{"formula": "hexagonal SrIn2P2(10-10)/cubic SrZrO3(110)", "xc": "r2SCAN+rVV10 with HSE06 band edges", "VBM of SrIn2P2 relative to SrZrO3 [eV]": 4.03, "CBM of SrIn2P2 relative to SrZrO3 [eV]": 0.18}
{"formula": "cubic LaSn3(111) on a cubic CeO2(111) substrate", "xc": "r2SCAN+rVV10 with HSE06 band edges", "remark": "this method failed a lab check: a barrier's change between two metals on one substrate", "Ec − EF at the interface [eV]": 0.75, "EF − Ev at the interface [eV]": 2.73}
{"formula": "Cr3Hf deposited on amorphous HfO2", "xc": "r2SCAN", "remark": "a learned potential made the glass", "electrode work function (WF) after interface cleavage [eV]": 3.620, "unrelaxed work of separation [J/m2]": 3.343}
{"formula": "ScPd on 3C-SiC(001)", "xc": "r2SCAN", "interface energy E_int [J/m2]": 1.27}
{"formula": "orthorhombic BaCu2S2(001)/rhombohedral Ba2PCl(0001)", "xc": "r2SCAN+rVV10 with HSE06 band edges", "VBM of BaCu2S2 relative to Ba2PCl [eV]": -0.72, "CBM of BaCu2S2 relative to Ba2PCl [eV]": -0.50}
{"formula": "P4132 Mo3Al2C(110) on Fd-3m Lu2Ti2O7(110)", "xc": "r2SCAN+rVV10", "minimum distance across the interface d_min [angstrom]": 1.79, "interface dipole [eV]": 1.03}
{"formula": "I4/mmm TiAl3(112) on C2/c SnNb2O6(100)", "xc": "r2SCAN+rVV10", "remark": "this method failed a lab check: work of separation", "work of separation per unit area [J/m2]": 0.94}
{"formula": "tetragonal Cr5B3(001) on a t-HfO2(001) substrate", "xc": "r2SCAN+rVV10 with HSE06 band edges", "remark": "this method failed a lab check: a barrier's change between two metals on one substrate", "Ec − EF at the interface [eV]": 1.83, "EF − Ev at the interface [eV]": 4.47}
{"formula": "cubic ZnSe(100)/tetragonal ZnSnAs2(100) stack, lattice match 3", "xc": "r2SCAN+rVV10", "closest atomic contact across the interface [angstrom]": 2.40}
{"formula": "Ia-3 Lu2O3(110) on R-3 MgTiO3(10-14)", "xc": "r2SCAN+rVV10", "work of separation per unit area [J/m2]": 1.74, "minimum distance across the interface d_min [angstrom]": 1.86, "interface dipole [eV]": -1.61}
{"formula": "tetragonal ZnSnAs2(100)/tetragonal AlInAs2(001) [zincblende (100)], lattice match 3", "xc": "HSE06", "remark": "not checked against measurements", "VBM of ZnSnAs2 relative to AlInAs2 [eV]": 0.33, "CBM of ZnSnAs2 relative to AlInAs2 [eV]": -0.42}
{"formula": "crystalline MoN deposited on amorphous HfO2, interfacial oxygen 4.5 nm⁻²", "xc": "r2SCAN with HSE06 band edges", "remark": "a learned potential made the glass; doubtful", "EF − Ev at the interface [eV]": 3.072}
{"formula": "ZrCu5 in contact with In2AsP(001)", "xc": "r2SCAN", "interface energy E_int [J/m2]": 0.36}
{"formula": "Te substituting for Si at the type-B NiSi2(111)/Si(111) interface", "case": "at a coverage of 0.49 × 10¹⁴ atoms cm⁻²", "xc": "r2SCAN", "remark": "an idealized interface; this method failed its lab check", "dopant segregation energy (interface minus Si bulk) [eV]": -1.29, "dopant energy at the interface relative to that in bulk NiSi2 [eV]": -2.02, "ΔSBH for electrons (doped − undoped) [eV]": -0.11}
{"formula": "film of In(101) on ZrO2(111) (baddeleyite type)", "xc": "r2SCAN+rVV10", "remark": "this method failed a lab check: a work of adhesion's change between two substrates", "interface separation energy [J/m2]": 0.55, "work of adhesion (limited to the metal's work of cohesion) [J/m2]": 0.55, "wetting angle [degrees]": 86}
{"formula": "B1 MgO(100)/hexagonal Ti(10-10) stack", "xc": "r2SCAN+rVV10", "remark": "an idealized interface; this method failed its lab check", "inverse interface capacitance 1/Ci (ions frozen) [m²/F]": -0.7, "EOT adder in the frozen-ion approximation [angstrom]": -0.2}
{"formula": "W3Rh deposited on amorphous HfSiO4", "xc": "r2SCAN", "remark": "a learned potential made the glass; this method failed a lab check: effective work function on HfO₂", "effective gate work function φm,eff [eV]": 4.554}
{"formula": "cubic Si(110)/cubic Bi2Sn2O7(110) stack", "xc": "r2SCAN+rVV10", "work of separation per unit area [J/m2]": 1.60, "minimum distance across the interface d_min [angstrom]": 1.64, "interface dipole [eV]": 0.13}
{"formula": "P63/mmc SrIn2P2(0001) on R-3m TlBiTe2(0001)", "xc": "r2SCAN+rVV10 with HSE06 band edges", "CBM of SrIn2P2 relative to TlBiTe2 [eV]": 1.32}
{"formula": "hexagonal TaSi2(10-10)/zircon-type YVO4(100) stack", "xc": "r2SCAN+rVV10", "remark": "this method failed a lab check: work of separation", "work of separation per unit area [J/m2]": 1.56}
{"formula": "cubic ZnS(110)/cubic CuBr(110)", "xc": "r2SCAN+rVV10", "remark": "not checked against measurements", "VBM of ZnS relative to CuBr [eV]": -1.52, "CBM of ZnS relative to CuBr [eV]": 0.32}
{"formula": "Re in contact with In2AsP(001)", "xc": "r2SCAN", "interface energy E_int [J/m2]": 1.28}
{"formula": "Sr0.5Pb0.5TiO3/KNbO3 interface, coherently strained to (001)-oriented KNbO3", "xc": "a dielectric-dependent hybrid with spin–orbit coupling", "VBM of Sr0.5Pb0.5TiO3 relative to KNbO3 [eV]": 0.820, "calculated Eg(Sr0.5Pb0.5TiO3) [eV]": 2.622, "calculated Eg(KNbO3) [eV]": 2.889}
{"formula": "Im-3m Cr(110) on P3121 B2O3(01-11)", "xc": "r2SCAN+rVV10", "remark": "this method failed a lab check: work of separation", "work of separation per unit area [J/m2]": 0.94}